First-principles data

Compound	Space group	Case	Theory	Result
hexagonal NbTaCAs	P6̄m2	Ga_As defect (next to 6 Nb), on 1 of 8 sublattice sites	GGA-PBEsol	DOS within ~0.4 eV of E_F 0.329 states/eV per atom
tetragonal TaHfSe	P4/nmm	-	optB88-vdW	DOS within ~0.4 eV of E_F 0.577 states/eV per atom
monoclinic TiHf₅N₆	P2/m	C_N defect (site 4 of 4), on 1 of 12 sublattice sites	BEEF-vdW	DOS within ~0.4 eV of E_F 0.339 states/eV per atom
L12 AgPt₃	-	-	PBEsol+U+SOC	DOS within ~0.4 eV of E_F 0.908 states/eV per atom
Ca3Ir2Si4	C2/m	-	AM05	DOS within ~0.4 eV of E_F 0.418 states/eV per atom
Mg5Pd4In4	P-1	neutral Pd-on-In antisite, 26-atom cell	r²SCAN	DOS within ~0.4 eV of E_F 0.304 states/eV per atom
orthorhombic Rh₃TiZr₂	Immm	neutral Rh_Zr defect, 36-atom host supercell	r²SCAN	DOS within ~0.4 eV of E_F 0.549 states/eV per atom
trigonal HfMnAs₂	P3̄m1	P_As defect (next to 6 Hf), 25% P doping	GGA-PBEsol	DOS within ~0.4 eV of E_F 0.500 states/eV per atom; spin polarization near E_F -5.44 %; net spin magnetic moment per cell 6.222 μB; largest atomic spin magnetic moment 3.042 μB